Computed values

- amorphous indium gallium oxide with an atomic In:Ga ratio of 1:2, Ga atom (neighbours O at 1.84, 1.86 and 1.88 Å; nearest metal Ga at 3.01 Å; 2.94 Å from the defect) with the most spin in its sphere at an O vacancy holding one H (charge 0; as H on metal; the missing O was bonded to 1 In and 2 Ga; nearest metals Ga at 1.8 Å, In at 2.2 Å, Ga at 2.3 Å, Ga at 3.3 Å and Ga at 3.7 Å): HSE06 on r2SCAN geometries (remark: a learned potential made the glass; this form is never the stable one in HSE06) s-channel spin population in the atom's projector augmented-wave sphere 0.133 electrons, p contribution to the atom's net spin in its projector augmented-wave (PAW) sphere 0.124 electrons, d-projected spin population within the atomic PAW sphere 0.004 electrons
- P monomer on Hf(0001): RPBE (remark: the same calculation in r2SCAN+rVV10 missed its lab check on barriers; the program warned about an electronic state; the slab's magnetism may be an artefact) lowest hopping diffusion barrier 0.182 eV
- the reaction Ti(N(CH3)2)3(Cp)* → Ti(CH3NCH2)(N(CH3)2)2(Cp)* + H* on Si-terminated C54-TiSi2(111) precovered with 17.6 Ti per nm², 1.82 nm² cell: RPBE//rev-vdW-DF2 (remark: the program warned about an electronic state; it binds differently on the clean surface) ΔEa,app (covered − clean), with gas-phase reference states -2.11 eV
- HfSiO4 (space group I41/amd), N on O's site next to P on Si's site, charge 0, atom: Hf with 1 N at 2.11 Å and 7 O at 2.12 to 2.30 Å, 2.1 Å from the defect: HSE06 ΔSCF on r2SCAN geometries (remark: such values missed their lab check, which had only other elements; the frozen core may make Hf's shifts 10 to 20% too large) Hf 4f core-level shift (CLS) referenced to the ideal bulk crystal -0.43 eV
- (0001) face of bare cobalt, ordered monolayer of the carboxylic acid C12H25NO2 (R-COOH → RCOO* + ½ H2, R = 11-aminoundecyl), molecules packed at 5.44 per nm², 2 to a cell: BEEF-vdW on rev-vdW-DF2 geometries (remark: not checked against measurements) reaction energy per molecule relative to the uncoated surface and gas-phase molecules (negative = favorable) -1.37 eV, substrate workfunction (WF) before SAM deposition 5.14 eV
- Ta(N(CH₃)₂)4(NH₃)(a) → Ta(N(CH₃)₂)4(NH₂)(a) + H(a) on N-terminated epsilon-TaN(101̄1): rev-vdW-DF2 stretched N-H bond length in the TS geometry (bond breaking) 1.30 Å, ν‡ (magnitude of the imaginary frequency, fixed slab) 1156 cm-1, net QTAIM charge on the adsorbate in the transition state -0.08 e, ZPE correction to Ea,fwd -0.18 eV
- a-InGaZnO (In:Ga:Zn = 10:1:1), Zn atom (bonded to 4 O; to 5 O without the defect; 2.93 Å from the defect) at an O vacancy (charge +2; the missing O was bonded to 2 In and 1 Ga; nearest metals Ga at 1.3 Å, In at 2.4 Å, In at 2.5 Å, Zn at 2.9 Å and In at 3.3 Å): r²SCAN (remark: not checked against measurements; a learned potential made the glass; includes a lasting rearrangement of the glass; without the cell's charged background, about 0.2 eV higher per unit of positive charge; with the core hole its sign may differ) initial-state zinc 1s core-electron binding energy minus its mean value in the film without defects -0.43 eV, initial-state ΔBE(Zn 1s) vs. the same atom without the defect 0.05 eV
- clean, 2×1-reconstructed (001) face of silicon, band of the Si-Ge stretch of GeH2 bonded to C and Si (mixed with the motion of the slab's own bonds; rock of GeH2 bonded to C and Si; one mode per cell) at the reacting site after the step GeH3CH3(g) → GeH2CH3* + H* (at the two atoms of one dimer (bare Si and bare Si)), A_cell = 2.4 nm²: rev-vdW-DF2 (remark: not checked against measurements; the product may have lower forms; less sure, as it couples to atoms that were held) absolute IR intensity A per cell (E-field perpendicular to the surface) 0.1 km/mol
- the reaction Co(acac)2* → Co(CH3C(O)CHC(CH2)O)(acac)* + H* on Si-terminated CoSi2(111) precovered with 4.7 I per nm², 1.49 nm² cell, acac: acetylacetonate: rev-vdW-DF2 (remark: this method missed its lab check on clean surfaces' barriers; the layer rearranges into a higher form than its reference, and a lower one may exist) activation energy from the adsorbed reactant 0.61 eV, transition-state energy relative to the gas-phase reactant -0.26 eV
- amorphous gallium zinc oxide with an atomic Ga:Zn ratio of 1:2, O atom (neighbours Ga at 1.82 Å (which has 4 O), Ga at 1.89 Å (4 O), Zn at 2.00 Å (4 O)), sample 5, generated by quenching, no defect introduced, smeared by 1 eV, energy axis anchored to the peak position measured for ZnO: LAK with a full core hole on r2SCAN geometries (remark: such values missed their lab check; a learned potential made the glass) rising-edge energy at 0.25 Mb in the O K-edge absorption spectrum 532.34 eV, E_centroid (O K-edge XAS, 528–548 eV) 538.63 eV, 1st peak energy in O K-XANES (of 3 peaks) 535.8 eV, O K-edge photoabsorption peak location (no. 2 of 3) 540.5 eV, photon energy at the 3rd of 3 O K-edge absorption maxima 544.2 eV
- hydrogenated amorphous silicon carbonitride (SiCN:H) with 21% H (modelled as Si46N32C26H28), reaction Si-C + H2 → Si-H + H-C of one molecule with one Si-C bond, at one 2.09 Å bond picked for a low transition state, with the attacked Si bonded to 2 N and 2 C, and the leaving C to 1 H and 3 Si at angles of 101°, 111° and 129° to the bond: transition-state theory on r2SCAN+rVV10 (remark: not checked against measurements; the glass is a bond-switching model; other bonds change too; this glass's gap and easiest reactions may be those of defects; no tunnelling or back reaction) log10 rate coefficient (s⁻¹, molecule already at the bond, 400 °C) 7.2, log10(r/s⁻¹) for the per-bond rate r at 400 °C and an equilibrium gas pressure of 1 bar -5.9, log10 rate coefficient (s⁻¹, molecule already at the bond, 900 °C) 9.4, log10(r/s⁻¹) for the per-bond rate r at 900 °C and an equilibrium gas pressure of 1 bar -0.7
- α-cristobalite SiO₂(101) surface with 4.9 single silanol groups per nm², band of the bend of OH bonded to Ru and Si (mixed with the rock of CH3 bonded to C; one mode per cell) at the reacting site after the step O-H* + Ru(EtCp)(dmpd) → O-Ru(dmpd)* + EtCpH (dmpd = 2,4-dimethylpentadienyl), A_cell = 1.6 nm²: rev-vdW-DF2 (remark: not checked against measurements; the product may have lower forms) absolute IR intensity A per cell (E-field perpendicular to the surface) 16 km/mol
- CH₃C(CH₂)CH₃* → CH₃C(CH₂)CH₂* + H* on the Al-terminated Ni₂Al₃(101̄1) surface: harmonic transition-state theory on optB88-vdW//rev-vdW-DF2 (remark: the same calculation in rev-vdW-DF2 missed its lab check on barriers) log10 of the forward rate coefficient in s⁻¹ at 200 °C 1.7, log10 of the forward rate coefficient in s⁻¹ at 300 °C 3.7, log10 of the forward rate coefficient in s⁻¹ at 400 °C 5.2, log₁₀(k_−1/s⁻¹), reverse step, per site with θ = 1 for each reacting adsorbate, T = 300 °C 1.3, log10 of the reactive sticking probability at 300 °C -0.5
- one S atom filling a single Co vacancy 4.1 Å beneath the Al/Co-terminated (110) facet of CoAl: r2SCAN+rVV10 on rescaled rev-vdW-DF2 geometries (remark: the same calculation in rev-vdW-DF2 missed its lab check on pure metals; the slab may have a lower magnetic state) S-for-Co replacement energy (reservoirs: gaseous H₂S minus H₂, ferromagnetic bulk Co) 3.15 eV
- reaction Ir(CH2CHCHCH2)(Cp)* → Ir(cyclo[CCHCHCHCH])(CH2CHCHCH2)* + H* on Ir(111) precovered with 5.6 NH per nm², lateral cell area: 1.61 nm²: harmonic transition-state theory on optB88-vdW//rev-vdW-DF2 (remark: the same calculation in rev-vdW-DF2 missed its lab check on clean surfaces' barriers; the layer rearranges into a lower form than its reference; the layer has a lower arrangement that the search missed; counts from the reactant's rearranged layer; the top may be too high, as its layer is in a higher form than the reactant's; the search may have missed a lower arrangement of the layer; may be too fast, as any rise to the separated fragments isn't counted) log10 of the forward rate coefficient in s⁻¹ at 200 °C 5.6, log10 of the forward rate coefficient in s⁻¹ at 300 °C 6.7, log10 of the forward rate coefficient in s⁻¹ at 400 °C 7.6
- a-InGaZnO₄ (cooling rate 3 K/ps), O atom (neighbours Ga at 1.89 Å (which has 5 O), In at 2.14 Å (6 O), In at 2.24 Å (4 O), In at 2.28 Å (6 O); 2.93 Å from the defect) at an O vacancy holding one H (charge 0; as H on metal; the missing O was bonded to 2 In and 1 Zn; nearest metals In at 1.9 Å, In at 2.1 Å, Zn at 2.1 Å, Ga at 3.3 Å and Zn at 3.4 Å): r²SCAN (remark: a learned potential made the glass; it may ionize in a larger cell; this form is never the stable one in HSE06) s-channel spin population in the atom's projector augmented-wave sphere 0.006 electrons, p contribution to the atom's net spin in its projector augmented-wave (PAW) sphere 0.030 electrons